Simulation summary

At the ωB97X-D3(BJ) level, the gas-phase reaction MoO2Br2 + Si(OH)(OSiH3)3 → MoO2(OH)Br + SiBr(OSiH3)3 (second reactant: a molecular model of a lone silanol; surface modeled: silica) shows an entropy change from separated reactants to the transition state on the singlet potential energy surface at 298 K and 1 bar of -224.6 J/(mol K) and a ZPVE term in the enthalpy barrier for the singlet channel with respect to infinitely separated reactants of 3.6 kJ/mol.